Q: What does LDA give for the (11-20) surface of Cd2HgS2Te (P3m1) (8.6 Å film)?
A: The electron affinity (EA) is 4.71 eV.

Task: estimate the PBEsol result for the (110) surface of rock-salt ZnO (Fm-3m) (15.1 Å film) (remark: doubtful: the gap is so narrow that the bands may be crossed or inverted).
Answer: calculated E<sub>g</sub>^dir 0.098 eV
In experiments on bulk ZnO (P63mc), the band gap is 3.37 eV (300 K).

Q: What does PBE give for CSi<sub>2</sub>(100) (Imm2) (4.8 Å thick)?
A: The work function φ is 5.21 eV.

Task: estimate the LDA result for a (0001) surface slab of Si<sub>3</sub>N<sub>4</sub> (thickness of about 7 Å, with substitution of the outermost N by P).
Answer: mean NN distance 1.706 Å, geometric thickness (center to center of the outermost atoms) 8.064 Å and substituent–host nearest-neighbor distance in the film 2.248 Å